Calculated properties

| crystal | case | functional | remark | decadic logarithm of the barrier-crossing frequency per vacant site in s⁻¹ from the gas at 1 Torr and 25 °C | decadic logarithm of the barrier-crossing frequency per vacant site in s⁻¹ from the gas at 1 Torr and 250 °C | decadic logarithm of the barrier-crossing frequency per vacant site in s⁻¹ from the gas at 1 Torr and 600 °C | log10 of the rate constant in s⁻¹ for reaction from the adsorbed state at 25 °C | log10 of the rate constant in s⁻¹ for reaction from the adsorbed state at 250 °C |
|---|---|---|---|---|---|---|---|---|
| amorphous SiO2 with 4.1 F per nm² | etch step (*O)SiF3 + ClF3(g) → *OClF2 + SiF4(g) (ClF3 breaking the last Si-O back bond; once the site has reacted with 1 HF), at the Si that starts bonded to F at 1.56, F at 1.57, F at 1.57 and O at 1.61 Å, whose 1.61 Å bond breaks, 1.45 nm² cell | transition-state theory on rev-vdW-DF2//r2SCAN+rVV10 | r2SCAN+rVV10 missed its lab check on barriers; a lower path may exist; one patch of a glass that a learned potential made; one site of one small amorphous model; the surface is metastable, as it has a lower form | -4.7 | -2.7 | -1.4 | 4.2 | 7.0 |